Computed values

tantalum selenide (Ta2Se) in P4/nmm, tetragonal / rVV10 / density of states within about 0.2 eV of the Fermi energy 0.706 states/eV per atom
lanthanum scandium aluminum oxide (LaSc3Al4O12) in Im-3m, cubic / PBEsol / volume 9.7 Å³/atom